compound  space group  theory  ρ_calc [g/cm^3]  signed distance to the hull of all other phases (positive above) [meV/atom]  atomisation energy per atom [eV per atom]  DOS(E_F) [per eV per atom]
HfZr₄N₅  #166  DFT (r2SCAN)  8.49  18  7.25  0.37